{"formula": "In₄Ga₂AlP₇", "sg": "R3m", "case": "substitutional cadmium impurity at the indium site (Cd_In) (site 3 of 4), site fraction 1/12", "xc": "r2SCAN+rVV10", "energy of substitution [eV]": 1.19}
{"formula": "Ga4AlP3As2", "sg": "R3m", "case": "In substituting for Ga (site 1 of 4), 1 in 16", "xc": "vdW-DF-cx", "remark": "doubtful: it includes the strain energy of another functional's geometry", "energy of substitution [eV]": 0.60}
{"formula": "Fe₃Al₂Si₃", "sg": "P1̄", "case": "substitutional hafnium impurity at the iron site (Hf_Fe) (12-fold site), site fraction 1/12", "xc": "r2SCAN+rVV10", "energy of substitution [eV]": 3.45}
{"formula": "MgCd₅SeTe₅", "sg": "Pm", "case": "substitutional phosphorus impurity at the selenium site (P_Se), site fraction 1/4", "xc": "PET-MAD-S 1.6 (machine-learned potential)", "energy of substitution [eV]": 1.54}